First-principles data

With DFT (LDA), we obtain for cubic VFe (space group Pm-3m) (on the lattice of VRu) an average nearest-neighbour interatomic distance of 2.553 Å and a mean distance d_avg of the 8 nearest atoms from the Fe site of 2.553 Å. With DFT (r2SCAN), we obtain for A15 Cr3Ir (+1.6% uniaxial strain along [110], other dimensions held) a near-Fermi-level density of states (DOS, window half-width ≈ 0.2 eV) of 1.466 states/eV per atom and an axial stress under uniaxial loading (tensile positive) of 6.644 GPa. With PET-OMat-S (machine-learned potential), we obtain for rhombohedral Zr3Mo2N5 (space group R-3m) a second-order elastic constant C44 of 178.8 GPa, a ν_VRH of 0.355, a longitudinal sound velocity vl (polycrystalline) of 6.808 km/s, a speed of sound (shear waves, polycrystal) of 3.229 km/s and a Debye temperature from elastic constants of 482.3 K. Calculations on hexagonal TiReSe4 (space group P-6m2) with r2SCAN+rVV10 yield a spin polarisation in the vicinity of the Fermi level of 66.44 % and a highest spin moment of any atom of 0.629 Bohr magnetons. Calculations on Au2S3 (space group Fdd2) with HSE06@PBE (remark: doubtful: the step to a band edge, which was taken from another method's bands, may not hold here) yield a computed Eg (direct) of 0.872 eV. With PET-OMAD-S (machine-learned potential), we obtain for orthorhombic WNbSi4 (space group Cmmm) (remark: without LO-TO splitting) a highest-frequency Γ mode without LO–TO splitting of 372 1/cm. Calculations on K2IBr (space group P4/mmm) with PET-OMat-S (machine-learned potential) yield a volume of 42.4 Å^3/atom. Calculations on tetragonal Pt6GaPb (space group P4/mmm) (+1% biaxial strain in the (100) plane) with DFT (r2SCAN) yield a volume of 16.2 Å^3/atom. Calculations on orthorhombic W2NiPt (space group Pmm2) with PET-OMat-S (machine-learned potential) (remark: without LO-TO splitting) yield a highest-frequency Γ mode without LO–TO splitting of 200 1/cm. With DFT (LDA), we obtain for tetragonal NbZrCN (space group P4/mmm) (at 8 GPa) a computed E_gap of 0.00 eV. With PET-MAD-S 1.6+D3(BJ) (machine-learned potential), we obtain for a sheet of Sb2Se3 (+4% uniaxial strain along a shortest lattice vector, other dimensions held) a total energy per atom referenced to zero strain of 7.920 meV/atom and a 2D uniaxial stress σ (positive in tension) of 1.589 N/m. Calculations on tetragonal SnSiO4 (space group I4_1md) with SevenNet-l3i5 (machine-learned potential) yield a volume of 10.3 Å^3/atom.